DFT results

When Fe substituting for Co in Li2CoSnS4 (Pc) (1 in 4) is calculated with vdW-DF2 (remark: doubtful: it includes the strain energy of another functional's geometry), the substitution energy is -0.1 eV.

When Cd2OS (Cmc2_1) is calculated with PBEsol+D3(BJ), the calculated gap between filled and empty levels is 0.000 eV.

When Ag substituting for Ta (Ag_Ta) in ditantalum silicide (Ta2Si) (I4/mcm) (1 out of 16) is calculated with MS-PBEl (remark: doubtful: it includes the strain energy of another functional's geometry), the substitution energy is 2.0 eV.

When Al substituting for Bi in rhombohedral Bi (R-3m) (1 in 32) is calculated with DFT (r2SCAN) (remark: doubtful), the density of states within about 0.4 eV of the Fermi level is 0.220 states/eV per atom.